Simulation summary

At the PBEsol on rescaled r2SCAN geometries level, sulfur trapped by the silicon vacancy in titanium disilicide in Fddd (S next to 5 Ti and 7 Si, including the vacancy's formation, S taken from S2 gas, removed Si referred to the pure element) (remark: not checked against measurements) shows an E_sol (no ZPE) of -1.05 eV and a solution energy including r2SCAN zero-point energy of -1.02 eV.
According to PBEsol on r2SCAN geometries, an extra Al atom in amorphous SiOₓ with x = 1.75 (charge +2, Fermi level at mid-gap, mean over cells' lowest sites) (remark: not checked against measurements; the glass is a bond-switching model) has a solution energy referenced to bulk Al of 4.14 eV and an E_sol vs. isolated Al atom of 0.33 eV.
At the r2SCAN+rVV10 level, one N2 molecule in vitreous Si2N2O (at one cell's lowest site, centred 2.48 Å from the nearest atom of the undisturbed glass, closest contact N to O 2.48 Å) (remark: not checked against measurements; a learned potential made the glass; for the intact gas, which may also react with the glass) shows a solution energy E_sol (gas-phase reference, negative = bound) of 0.58 eV and a ZPE correction to the solution energy of 0.06 eV.
At the r2SCAN level, Pt in an interstitial position in dititanium nitride in P4_2/mnm (remark: not checked against measurements) shows a solution energy of Pt relative to bulk Pt of 3.60 eV.
At the r2SCAN level, interstitial Sr in amorphous Al2O3 (charge 0, mean over cells' lowest sites) (remark: not checked against measurements; a learned potential made the glass; charge or spin leaves the guest in some cells; the glass settled further in some cells) shows a solution energy referenced to bulk Sr of 0.38 eV and an E_sol vs. isolated Sr atom of -1.45 eV.
At the PBEsol on rescaled r2SCAN geometries level, hydrogen trapped by the nitrogen vacancy in TiAlN2 in I4_1/amd (H next to 3 Ti and 3 Al, including the vacancy's formation, H taken from H2 gas, removed N referred to the pure element) (remark: not checked against measurements) shows an E_sol (no ZPE) of 3.67 eV and a solution energy including r2SCAN zero-point energy of 3.70 eV.
According to HSE06 on r2SCAN geometries, an interstitial Sb atom in fluorinated silicate glass (SiOF) containing 7% F (charge +1, Fermi level at mid-gap, mean over cells' lowest sites) (remark: not checked against measurements; the glass is a bond-switching model) has an E_sol vs. isolated Sb atom of 0.50 eV.
At the r2SCAN level, W incorporated on the Al sublattice in copper dialuminide in I4/mcm (rich limits set by the pure elements or spontaneous vacancies, ignoring other compounds) (remark: not checked against measurements) shows a W impurity formation energy in the Cu-rich limit, referenced to bulk W of 1.01 eV and a W impurity formation energy in the Al-rich limit, referenced to bulk W of 1.25 eV.
According to r2SCAN+rVV10 on rescaled r2SCAN geometries, F trapped at a vacancy of Al in Ni3Al in Pm-3m (F next to 1 Al and 2 Ni, one Ni atom moved from its own site to a site of Al, including the vacancy's formation, F taken from F2 gas, removed Al referred to the pure element) (remark: not checked against measurements; run without spin, though r2SCAN would give the crystal moments) has an E_sol (no ZPE) of 2.17 eV and a solution energy including r2SCAN zero-point energy of 2.18 eV.
According to PBE0-D3(BJ) on r2SCAN+rVV10 geometries, one H2O molecule in silicon-rich hydrogenated amorphous silicon nitride (SiN:H) with 13% H (modelled as Si52N56H16) (at one cell's lowest site, centred 1.98 Å from the nearest atom of the undisturbed glass, closest contact H to H 1.79 Å) (remark: not checked against measurements; the glass is a bond-switching model; for the intact gas, which may also react with the glass) has a solution energy E_sol (gas-phase reference, negative = bound) of -0.34 eV.
At the PBEsol on r2SCAN geometries level, interstitial Cu in amorphous SrTiO3 (charge +2, Fermi level at mid-gap, mean over cells' lowest sites) (remark: not checked against measurements; a learned potential made the glass) shows a solution energy referenced to bulk Cu of 1.16 eV and an E_sol vs. isolated Cu atom of -2.91 eV.
According to RPBE on rescaled r2SCAN geometries, interstitial B in Pt in Fm-3m (most stable site, B next to 6 Pt, B taken from α-rhombohedral B) (remark: the same calculation in r2SCAN missed its lab check on heats of solution; run without spin, though r2SCAN would give the crystal moments) has an E_sol (no ZPE) of -0.43 eV.
According to r2SCAN+rVV10, one Ar atom in vitreous Al2O3 (at one cell's lowest site, centred 2.31 Å from the nearest atom of the undisturbed glass, closest contact Ar to O 2.54 Å) (remark: not checked against measurements; a learned potential made the glass) has a solution energy E_sol (gas-phase reference, negative = bound) of 1.10 eV and a ZPE correction to the solution energy of 0.03 eV.
At the DD-PBE0 on r2SCAN geometries level, an extra Mo atom in amorphous AlN (charge +2, Fermi level at mid-gap, mean over cells' lowest sites) (remark: not checked against measurements; a learned potential made the glass) shows an E_sol vs. isolated Mo atom of -2.24 eV.
At the r2SCAN level, Cu on N's site in Ti2AlN in P63/mmc (remark: not checked against measurements) shows a heat of solution of copper (references: bulk Cu, N2) of 7.65 eV.
At the PBE0-D3(BJ) on r2SCAN+rVV10 geometries level, one HF molecule in amorphous SiOCN (hydrogen content 11 at.%, cell composition Si40O40N18C10H14) (at one cell's lowest site, centred 1.73 Å from the nearest atom of the undisturbed glass, closest contact H to N 1.68 Å) (remark: not checked against measurements; the glass is a bond-switching model; for the intact gas, which may also react with the glass) shows a solution energy E_sol (gas-phase reference, negative = bound) of -0.56 eV.
At the r2SCAN level, interstitial Ga in amorphous Si4O5N2 (charge +1, Fermi level at mid-gap, mean over cells' lowest sites) (remark: not checked against measurements; a learned potential made the glass) shows a solution energy referenced to bulk Ga of 0.89 eV and an E_sol vs. isolated Ga atom of -1.95 eV.
At the RPBE on rescaled r2SCAN geometries level, Cl bound to a monovacancy in copper in Fm-3m (Cl next to 12 Cu, including the vacancy's formation, Cl taken from Cl2 gas) (remark: not checked against measurements) shows an E_sol (no ZPE) of 1.78 eV and a solution energy including r2SCAN zero-point energy of 1.78 eV.
According to r2SCAN on r2SCAN+rVV10 geometries, one NO molecule in PSG with a cation fraction P/(P + Si) of 1/9 (model Si32P4O74) (at one cell's lowest site, centred 2.77 Å from the nearest atom of the undisturbed glass, closest contact N to O 2.64 Å) (remark: not checked against measurements; the glass is a bond-switching model; the search can miss sites where the gas takes an electron or reacts) has a solution energy E_sol (gas-phase reference, negative = bound) of -0.09 eV.
At the r2SCAN level, Co on C's site in MoC in P-6m2 (remark: not checked against measurements) shows a solution energy of Co relative to bulk Co and diamond of 5.18 eV.
According to RPBE on r2SCAN geometries, Al incorporated on the N sublattice in divanadium nitride in P-31m (the lowest of the inequivalent sites, rich limits set by the pure elements or spontaneous vacancies, ignoring other compounds) (remark: not checked against measurements) has an Al impurity formation energy in the V-rich limit, referenced to bulk Al of 3.85 eV and an Al impurity formation energy in the N-rich limit, referenced to bulk Al of 6.39 eV.
According to RPBE on r2SCAN geometries, Zn incorporated on the Ti sublattice in titanium trialuminide in I4/mmm (remark: not checked against measurements) has a solution energy of Zn relative to bulk Zn and bulk Ti of 2.25 eV.
According to r2SCAN, Ni incorporated on the C sublattice in titanium(IV) carbide in Fm-3m (rich limits set by the pure elements or spontaneous vacancies, ignoring other compounds) (remark: not checked against measurements) has a Ni impurity formation energy in the Ti-rich limit, referenced to bulk Ni of 2.91 eV and a Ni impurity formation energy in the C-rich limit, referenced to bulk Ni of 3.71 eV.
At the r2SCAN level, thallium interstitial in hydrogenated SiCN glass, 39 at.% hydrogen (charge 0, mean over cells' lowest sites) (remark: not checked against measurements; the glass is a bond-switching model) shows a solution energy referenced to bulk Tl of 1.44 eV and an E_sol vs. isolated Tl atom of -0.64 eV.
According to RPBE on r2SCAN geometries, interstitial Sn in MoSi2 in I4/mmm (remark: not checked against measurements; may not be converged with the cell's size; a lower, disordered structure isn't counted; it pushes an atom of Si off its site) has a solution energy of Sn relative to bulk Sn of 7.17 eV.
According to PBEsol on rescaled r2SCAN geometries, O in an interstitial position in ScAl in Pm-3m (most stable site, O next to 2 Al and 4 Sc, O taken from H2O with release of H2) (remark: not checked against measurements) has an E_sol (no ZPE) of -2.12 eV and a solution energy including r2SCAN zero-point energy of -2.34 eV.
At the PBEsol on r2SCAN geometries level, Pd incorporated on the Ru sublattice in ruthenium monoaluminide in Pm-3m (rich limits set by the pure elements or spontaneous vacancies, ignoring other compounds) (remark: not checked against measurements) shows a Pd impurity formation energy in the Ru-rich limit, referenced to bulk Pd of -1.03 eV and a Pd impurity formation energy in the Al-rich limit, referenced to bulk Pd of -2.28 eV.
According to HSE06 on r2SCAN geometries, an extra Y atom in amorphous Si4O5N2 (charge +1, Fermi level at mid-gap, mean over cells' lowest sites) (remark: not checked against measurements; a learned potential made the glass) has an E_sol vs. isolated Y atom of -6.05 eV.
At the PBEsol on r2SCAN geometries level, Ru incorporated on the Ta sublattice in Ta4N3 in I4/mmm (an ordered alloy, the lowest of the inequivalent sites) (remark: not checked against measurements) shows a solution energy of Ru relative to bulk Ru and bulk Ta of 2.37 eV.
According to rev-vdW-DF2 on r2SCAN+rVV10 geometries, one Ne atom in Si36O75H6 model of amorphous SiO2 with a 1:6 OH-to-Si ratio (at one cell's lowest site, centred 2.92 Å from the nearest atom of the undisturbed glass, closest contact Ne to O 2.94 Å) (remark: not checked against measurements; the glass is a bond-switching model) has a solution energy E_sol (gas-phase reference, negative = bound) of -0.09 eV.
At the HSE06 on r2SCAN geometries level, interstitial In in amorphous Si4O5N2 (charge +1, Fermi level at mid-gap, mean over cells' lowest sites) (remark: not checked against measurements; a learned potential made the glass) shows an E_sol vs. isolated In atom of -1.66 eV.
According to r2SCAN+rVV10, one Cl2 molecule in hydrogenated amorphous silicon carbonitride (SiCN:H) with 39% H (modelled as Si36N22C28H54) (at one cell's lowest site, centred 2.22 Å from the nearest atom of the undisturbed glass, closest contact Cl to H 2.43 Å) (remark: not checked against measurements; the glass is a bond-switching model; for the intact gas, which may also react with the glass) has a solution energy E_sol (gas-phase reference, negative = bound) of 0.21 eV and a ZPE correction to the solution energy of 0.03 eV.